Simulation summary

| compound | symmetry | case | functional | remark | ν_res for phonon scattering [THz] |
|---|---|---|---|---|---|
| 4H-SiC | P63mc | chlorine atom occupying a carbon lattice site, 4H polytype, hexagonal (h) C site, charge +3 | HSE06 (partly with r2SCAN force constants) + T-matrix | not checked against measurements; the defect's scattering is probably a little low; a weak resonance can come from the cell's size; from a small supercell, whose images affect the defect strongly | 6.6 |